Computed values

| Crystal | Functional | Remark | Gibbs adsorption energy within the harmonic approximation at 200 °C and 10 Pa [eV] | Gibbs adsorption energy within the harmonic approximation at 300 °C and 10 Pa [eV] | Gibbs adsorption energy within the harmonic approximation at 400 °C and 10 Pa [eV] |
|---|---|---|---|---|---|
| AlBr on Mo(111) | r2SCAN+rVV10//rev-vdW-DF2 | the same calculation in rev-vdW-DF2 missed its lab check on binding energies; some starts fell apart, so it may be short-lived | -3.04 | -2.80 | -2.55 |